Calculated properties

[revPBE] α-diiron trioxide: net magnetic moment μ = 0.00 μB/atom; vs experiment: saturation moment per atom = 0.002 μB (α (hematite), in a saturating field, along perpendicular to [111], weak ferromagnetic moment of canted antiferromagnet)
[r2SCAN meta-GGA] Ti3TaO8 (P2/m), on the lattice of Ti3VO8: net magnetic moment μ = 0.06 μB/atom
[WC] CoFe3 (No. 65): net magnetic moment μ = 2.17 μB/atom; vs experiment: CoFe3 (phase not stated): saturation moment per atom = 2.5 μB (approximate peak value of Fe-Co alloys near this composition)
[DFT (PBEsol)] MnSTe (P-6m2), on the lattice of ReSTe: net magnetic moment μ = 0.46 μB/atom